First-principles data

Formula; Space group; Theory; Remark; Highest Γ-point phonon frequency [cm^-1]
Ag2Bi; P6/mmm; PET-OMAD-S (machine-learned potential); without LO-TO splitting; 156
ordered HfS1.75Te0.25; R3m; MACE-MPA-0 (machine-learned potential); without LO-TO splitting; 318